Simulation summary

At the DFT-PBEsol level, rhombohedral Y2SbTe (R3m) shows a K0 of 65 GPa.
At the AM05 level, AlB2As3 (I-4m2) (at 5 GPa) shows a theoretical Eg^dir of 0.794 eV.
According to hybrid DFT (HSE06), tetragonal CaAu2In2 (I4/mmm) (remark: doubtful: it includes the strain energy of another functional's geometry) has an E_form of -0.49 eV/atom.
At the DFT (r2SCAN) level, tetragonal Cs2Rb2OIBr (I4mm) shows a direction-averaged optical dielectric constant of 2.732 and a static refractive index n(0) averaged over directions of 1.653.
According to DFT-PBEsol, cubic RbKS (F-43m) (remark: doubtful) has a hole effective mass (harmonic mean over directions) of 2.699 m_e.
According to DFT-PBEsol, Nb3C2 (C2/m) has a N(E) within ~0.2 eV of EF of 0.509 states/eV per atom, a Hill shear modulus of 131.4 GPa, a VRH Young's modulus of 332.9 GPa, a νH of 0.267, a polycrystalline longitudinal sound velocity of 7.268 km/s and a polycrystalline shear wave velocity of 4.100 km/s.
At the DFT (LDA) level, monoclinic SnGeSi2O8 (P2/m) shows an E_form of -2.47 eV/atom.
According to MACE-MPA-0 (machine-learned potential), LuKO2 (R-3m) has a V/N of 17.8 Å³/atom.
At the PET-OMat-S (machine-learned potential) level, orthorhombic AlNiCu (Imma) shows an E_form of -0.20 eV/atom.
According to DFT (r2SCAN), rhombohedral Sc2S3 (R-3) (at 2 GPa) has a V/N of 21.1 Å³/atom.
At the PET-OMat-S (machine-learned potential) level, tetragonal TaCo2Ni (P4/mmm) shows a lowest ω_opt(Γ) (< 0 if imaginary) of 152.5 1/cm.
According to DFT-PBEsol, Tl2PtBr5F (I4mm) has a Hill shear modulus of 8.20 GPa, a VRH Young's modulus of 21.38 GPa, a C11 of 29.20 GPa, a C12 of 11.10 GPa and a C13 of 14.93 GPa.
According to PBEsol+SOC, tetragonal Gd2ScInO (P4/mmm) (remark: not the ground state) has a N(E) within ~0.2 eV of EF of 0.952 states/eV per atom, a maximum site-projected spin moment of 6.772 μB and a magnitude of the largest atomic orbital magnetic moment of 0.074 μB.
At the DFT (r2SCAN) level, rhombohedral CsAg2YCl6 (R-3) (remark: without LO-TO splitting) shows a maximum zone-center phonon frequency (no LO-TO splitting) of 253 1/cm.
At the hybrid DFT (HSE06) level, monoclinic LiCa2La3Co3Cu3 (C2) shows a V/N of 22.1 Å³/atom.
At the DFT-PBEsol level, tetragonal InGa2Al2As5 (I-4m2) (-1.5% uniaxial strain along [110]) shows a theoretical energy band gap of 0.57 eV.
At the rev-vdW-DF2 level, monoclinic Al2SSe2 (C2/m) shows an E_form of -0.94 eV/atom.
According to HISS, La4Ga2Al4SnGe (Imm2) (remark: doubtful: the cell and its end members may not have kept one structure) has an E_mix (ref. La2GaAl2Ge and La2GaAl2Sn, both P-6m2) of -0.611 meV per atom.
According to DFT-PBEsol, tetragonal MgHf2Ti (P4/mmm) has a V/N of 20.4 Å³/atom.
At the DFT-PBEsol level, monoclinic Ba5MgS6 (C2/m) shows an E_form of -1.95 eV/atom.
At the WC level, monoclinic Na2YBiTe4 (P2/m) (-2% biaxial strain in the (100) plane) shows a theoretical energy band gap of 1.38 eV.
According to SevenNet-l3i5 (machine-learned potential), rhombohedral Mg3Hf2 (R-3m) has a V/N of 23.1 Å³/atom.
According to MACE-MPA-0 (machine-learned potential), rutile PbO2 (+1.5% uniaxial strain along [100]) has an energy relative to the unstrained structure of 0.587 meV per atom and an axial stress under uniaxial loading (tensile positive) of 0.855 GPa.
According to DFT-PBEsol, tetragonal KIn3As2Te2 (P-4m2) has a V/N of 34.9 Å³/atom.